- Fe₂AlB₂ MAB phase, (001) biaxial strain, ε = +0.8%: MACE-MPA-0 (machine-learned potential) energy relative to the unstrained cell 1.419 meV/atom, mean in-plane stress, positive in tension 3.211 GPa
- ordered BiSbSe₀.₅Te₂.₅ (R3m), (0001) biaxial strain, ε = -1.5%: MACE-MPA-0+D3(BJ) (machine-learned potential) energy relative to the unstrained cell 2.606 meV/atom, mean in-plane stress, positive in tension -0.891 GPa
- ilmenite sodium antimonate (R3̄), (0001) biaxial strain, ε = +2.4%: GGA-PBE energy relative to the unstrained cell 12.29 meV/atom, mean in-plane stress, positive in tension 6.082 GPa
- SnGeSeTe (Pmc21), +1% biaxial strain in the (100) plane: DFT-LDA energy relative to the unstrained cell 0.905 meV/atom, mean in-plane stress, positive in tension 0.540 GPa
- In₅Al₂P₂As₅ (R3m), uniaxial ε_[0001] = +2%, ε_⊥ = 0: MACE-MPA-0 (machine-learned potential) energy relative to the unstrained cell 3.630 meV/atom, uniaxial stress, positive in tension 2.127 GPa
- Sn3Si7 (R3m), -1% biaxial strain in the (0001) plane: PET-OMAD-S (machine-learned potential) energy relative to the unstrained cell 2.087 meV/atom, mean in-plane stress, positive in tension -1.409 GPa
- CoNi₄Cu₅ (P6̄m2), (0001) biaxial strain, ε = +1.5%: EAM (force field) energy relative to the unstrained cell 4.929 meV/atom, mean in-plane stress, positive in tension 4.377 GPa
- ZnTe (zinc telluride), ε_biax = +3.6% in the (001) plane, all other strains zero: PET-OMAD-S (machine-learned potential) energy relative to the unstrained cell 22.19 meV/atom, mean in-plane stress, positive in tension 3.285 GPa
- ordered In₀.₇₅Al₀.₂₅N (Pc), ε_biax = +2% in the (001) plane, all other strains zero: r2SCAN meta-GGA energy relative to the unstrained cell 11.85 meV/atom, mean in-plane stress, positive in tension 6.713 GPa
- Ta₂NbSi₆ (C222), (001) biaxial strain, ε = +2%: SevenNet-l3i5 (machine-learned potential) energy relative to the unstrained cell 10.13 meV/atom, mean in-plane stress, positive in tension 5.242 GPa
- CuInSSe (R3m), uniaxial ε_[112̄0] = +1%, ε_⊥ = 0: GGA-PBE energy relative to the unstrained cell 0.472 meV/atom, uniaxial stress, positive in tension 0.905 GPa
- ordered Cd₀.₅Zn₀.₅Se₀.₅Te₀.₅ (P3m1), (101̄0) biaxial strain, ε = +3%: Stillinger-Weber (force field) energy relative to the unstrained cell 15.34 meV/atom, mean in-plane stress, positive in tension 2.861 GPa
- Ba₂YNbO₆ (BYNO) (Fm3̄m), ε_biax = +2% in the (111) plane, all other strains zero: PET-OMAD-S (machine-learned potential) energy relative to the unstrained cell 11.35 meV/atom, mean in-plane stress, positive in tension 5.839 GPa
- 2H-SiC (P63mc), +2% biaxial strain in the (11-20) plane: GFN1-xTB (tight binding) energy relative to the unstrained cell 12.66 meV/atom, mean in-plane stress, positive in tension 8.751 GPa
- α-silicon nitride, (101̄0) biaxial strain, ε = +1.6%: PET-OMat-S (machine-learned potential) energy relative to the unstrained cell 7.585 meV/atom, mean in-plane stress, positive in tension 7.050 GPa
- InGaAsSb (Pmm2), +2.4% biaxial strain in the (001) plane, other dimensions held: GGA-PBE energy relative to the unstrained cell 10.14 meV/atom, mean in-plane stress, positive in tension 2.205 GPa
- Sc2InGaN4 (Pmm2), +0.5% biaxial strain in the (001) plane: GGA-PBE energy relative to the unstrained cell 0.660 meV/atom, mean in-plane stress, positive in tension 2.021 GPa
- Ba₂CaTi₃O₉ (Cmmm), shear strain of +2.4% between the [001] and [100] directions: rigid-ion Morse (force field) energy relative to the unstrained cell 2.780 meV/atom, shear stress 3.006 GPa
- ordered Cd₀.₅Zn₀.₅S (Cm), uniaxial strain ε = -0.5% along [001]: MACE-MPA-0 (machine-learned potential) energy relative to the unstrained cell 0.117 meV/atom, uniaxial stress, positive in tension -0.325 GPa
- C54 titanium disilicide, uniaxial strain ε = +1.5% along [010]: SevenNet-0 (machine-learned potential) energy relative to the unstrained cell 1.308 meV/atom, uniaxial stress, positive in tension 1.998 GPa
- AlCu (P6̄m2), uniaxial ε_[11̄00] = +2%, ε_⊥ = 0: MACE-MPA-0 (machine-learned potential) energy relative to the unstrained cell 2.726 meV/atom, uniaxial stress, positive in tension 3.142 GPa
- L12 Pd3Au (Pm-3m), +2% biaxial strain in the (110) plane: PET-OMAD-S (machine-learned potential) energy relative to the unstrained cell 8.601 meV/atom, mean in-plane stress, positive in tension 4.694 GPa
- ordered Ge₀.₅₆₂₅Si₀.₄₃₇₅ (P3m1), (101̄0) biaxial strain, ε = +1%: Tersoff (force field) energy relative to the unstrained cell 2.379 meV/atom, mean in-plane stress, positive in tension 1.765 GPa
- Ti3Ta3C4Si2 (P3m1), +1.6% biaxial strain in the (0001) plane: PET-OMat-S (machine-learned potential) energy relative to the unstrained cell 6.688 meV/atom, mean in-plane stress, positive in tension 5.179 GPa